rhombohedral Sn3Au2 (No. 167), (10-10) slab, thickness t = 8.4 Å by r2SCAN → mean distance to the nearest neighbour 2.757 Å, distance between the film's outermost nuclei 6.415 Å, shortest distance between two atoms 2.691 Å
trigonal ordered PtSe1.5Te0.5 (No. 156), neutral Pt-on-Te antisite defect (Pt_Te) (site 2 of 2), periodic cell with 36 atoms by BEEF-vdW (remark: doubtful: the average over energy may be far from the value at the Fermi level itself, and can even change the other way) → density of states within about 0.4 eV of the Fermi level 0.273 states/eV per atom
C40 CrSi2 (P6222), Cd substituting for Si, 1 in 18 by SevenNet-l3i5 (machine-learned potential) → substitution energy 2.77 eV
tetragonal InIr4Y5 (No. 123) by r2SCAN+SOC (remark: doubtful: it includes the strain energy of another functional's geometry) → formation energy -0.82 eV/atom
rhombohedral AlCuAg2Sc4 (No. 166), neutral Ag-on-Sc antisite defect (Ag_Sc) (8-fold site), 32-atom supercell, referenced to the pure elements by r2SCAN-L (remark: doubtful: it includes the strain energy of another functional's geometry) → formation energy 0.85 eV
Pt2CuZn (I4/mmm) by r2SCAN → lattice constant a 3.974 Å, lattice constant c 6.987 Å
orthorhombic ZnNi4O5 (No. 71), (001) slab, thickness t = 7.3 Å by rigid-ion Morse (force field) (remark: not the ground state) → surface energy 2.08 J/m2
Na3Ba3AsSb2 (P-62m), neutral Ba-on-Na antisite, 27-atom cell, from the pure elements by r2SCAN → formation energy 0.58 eV
orthorhombic Tl3Ti2Ta3 (No. 38) by PBEsol → density 13.91 g/cm³, mean distance to the nearest neighbour 2.859 Å, lattice constant a 4.315 Å, lattice constant b 7.780 Å, lattice constant c 8.904 Å, mean distance from Ti to its 12 nearest neighbours 2.976 Å
hexagonal Hg2Ca (No. 191), (11-20) slab, thickness t = 7.3 Å by HSEsol (remark: doubtful) → density of states within about 0.2 eV of the Fermi level 0.619 states/eV per atom
V2AlC MAX phase (P63/mmc), Mo substituting for Al, 1 in 8 by r2SCAN+rVV10 (remark: doubtful: it includes the strain energy of another functional's geometry) → substitution energy 1.16 eV
D024 Pt3Ti (No. 194) by rMS-RPBEl → density of states within about 0.4 eV of the Fermi level 0.499 states/eV per atom
hexagonal Ni5Mo (No. 189), (10-10) slab, thickness t = 15.1 Å by LDA (remark: doubtful: it includes the strain energy of another functional's geometry) → surface energy 3.05 J/m2
tetragonal Rh5Sc2P2 (No. 123) by r2SCAN → density of states within about 0.4 eV of the Fermi level 0.488 states/eV per atom
Cu6BiO8 (Fm-3m), neutral O vacancy, 30-atom cell by r2SCAN → mean outward shift of the defect site's first shell of neighbours 0.065 Å, largest shift of a host atom 0.184 Å
monoclinic Zr2Hf5C3N4 (No. 8), Sn replacing Zr (Sn_Zr) (next to 3 C and 3 N), substitution level 1/6 by optPBE-vdW → density of states within about 0.4 eV of the Fermi level 0.255 states/eV per atom